Simulation summary

## (2×1)-reconstructed Si(100) with OH/H-capped dimers (one of each per dimer), every OH on the same side of the row, etch step (*Si)2(*SiH)Si(OH) + H2O(g) → (*Si)2Si(OH)2 + *SiH2 (H2O breaking the Si-Si dimer bond), 1.18 nm² slab cell
r2SCAN+rVV10 results
ZPE correction to the activation energy from the adsorbed state: -0.05 eV
zero-point contribution to the energy of the transition state above the separated reactants: 0.06 eV
zero-point energy contribution to the adsorption energy prior to reaction: 0.11 eV
difference in zero-point vibrational energy between the product and the separated reactants: 0.01 eV